{"compound": "hexagonal LiBa2CuP2", "space_group": "P-6m2", "system": "(11-20) surface plane, 8.6 Å slab", "method": "WC", "remark": "doubtful: it includes the strain energy of another functional's geometry", "surface energy [J m-2]": 0.84}
{"compound": "monoclinic ordered TaWSe3.5Te0.5", "space_group": "Pm", "method": "rVV10", "incompressibility [GPa]": 47}
{"compound": "triclinic Sc8Hf2Zr", "space_group": "P-1", "system": "(0 0 1) surface plane, 13.7 Å slab", "method": "PET-OMat-S (machine-learned potential)", "surface energy [J m-2]": 1.23}
{"compound": "trigonal CaMgTeSO8", "space_group": "P3m1", "method": "DD-r2SCANH", "theoretical energy band gap [eV]": 6.83}
{"compound": "orthorhombic NbW3S6Se2", "space_group": "Imm2", "system": "vanadium-for-W substitution (next to 6 S), 1 out of 6", "method": "HSE06+D3(BJ)", "near-Fermi-level density of states (DOS, window half-width ≈ 0.4 eV) [states/eV per atom]": 0.239}
{"compound": "tetragonal Ca4InSb", "space_group": "P4/mmm", "system": "neutral Ca vacancy defect, calculated in a cell of 24 atoms", "method": "GGA-PBEsol", "near-Fermi-level density of states (DOS, window half-width ≈ 0.4 eV) [states/eV per atom]": 0.541}
{"compound": "rhombohedral BaTiO3", "space_group": "R3m", "system": "Ge-for-O substitution, 1 out of 21", "method": "GAM", "total magnetic moment per cell [μ_B]": 2, "largest local spin magnetic moment μ_spin [μ_B]": 0.681}
{"compound": "RbScO2", "space_group": "I-42d", "system": "(110) surface, 10.5 Å film", "method": "HISS", "theoretical minimum direct band gap [eV]": 4.590}
{"compound": "tetragonal MgIn2GeN4", "space_group": "I-42m", "system": "Zn-for-Mg substitution, 1 out of 4", "method": "r²SCAN", "a-axis length [Å]": 4.822, "c [Å]": 9.321, "average of the 4 shortest interatomic distances from the doping site [Å]": 2.100, "relative change in volume per atom [%]": -0.389}
{"compound": "TiTaMo3", "space_group": "Fmm2", "system": "(010) surface, 4.5 Å film", "method": "GGA-PBEsol", "work function Φ [eV]": 4.65}
{"compound": "monoclinic Na2ThAg2Se4", "space_group": "C2/m", "system": "(0 0 1) surface plane, 20.8 Å slab", "method": "GGA-PBEsol", "conduction band minimum below the vacuum level [eV]": 2.67}
{"compound": "Hf3ZrC2Sn2", "space_group": "P3m1", "method": "GGA-PBEsol", "lowest Γ-point phonon frequency excluding acoustic modes (imaginary reported as negative) [cm⁻¹]": 56.26}
{"compound": "monoclinic Hf2RuSi2", "space_group": "C2/m", "system": "Mn-for-Ru substitution, 1 out of 6", "method": "r²SCAN", "ΔE_sub [eV]": 1.09}
{"compound": "monoclinic CsGaSe2", "space_group": "C2/c", "system": "(1 0 0) surface plane, 10.5 Å slab", "method": "DFT-LDA", "conduction band minimum below the vacuum level [eV]": 2.69}
{"compound": "monoclinic Sc2Cr2CSi2", "space_group": "C2/m", "system": "(1 0 0) surface plane, 4.2 Å slab", "method": "vdW-DF-cx", "remark": "doubtful: it includes the strain energy of another functional's geometry", "surface energy [J m-2]": 2.94}
{"compound": "trigonal Sn2PtSe6", "space_group": "P-31m", "method": "rVV10", "incompressibility [GPa]": 36}
{"compound": "trigonal Ga6As5Sb", "space_group": "P3m1", "system": "neutral As vacancy defect (site 2 of 5), calculated in a cell of 36 atoms", "method": "r²SCAN", "avg. 1NN radial relaxation around the defect (+ outward, − inward) [Å]": -0.298, "largest displacement of a host atom [Å]": 0.317}
{"compound": "tetragonal VZnGa2", "space_group": "I-4m2", "system": "(1 0 0) surface plane, 9.1 Å slab", "method": "HSE", "remark": "doubtful", "work function Φ [eV]": 4.25}
{"compound": "rhombohedral SrLa2HfO6", "space_group": "R3", "system": "neutral La vacancy defect (site 1 of 2), calculated in a cell of 40 atoms", "method": "r²SCAN", "total magnetic moment per cell [μ_B]": 3, "largest local spin magnetic moment μ_spin [μ_B]": 0.549}
{"compound": "PdAgSn2", "system": "(11-20) thin film, ≈10 Å thick, Sn → Ga substitution at the outermost Sn sites", "method": "r²SCAN", "work function Φ [eV]": 4.23}
{"compound": "triclinic CuNbO3", "space_group": "P-1", "method": "HISS", "theoretical energy band gap [eV]": 2.85, "expt.": "CuNbO3 (phase not stated): band gap 2.0 eV (approximate)"}
{"compound": "RbNa5As2", "space_group": "P3m1", "method": "AM05", "atomic volume [A^3/atom]": 28.9}
{"compound": "cubic MgZrRuRh", "space_group": "F-43m", "system": "(1 1 0) surface plane, 4.5 Å slab", "method": "r2SCAN+D3(BJ)-ATM", "remark": "doubtful: it includes the strain energy of another functional's geometry", "surface energy [J m-2]": 2.13}
{"compound": "trigonal Zr3TaW8", "space_group": "P3m1", "method": "PET-OMat-S (machine-learned potential)", "formation energy from the elements [eV per atom]": -0.07}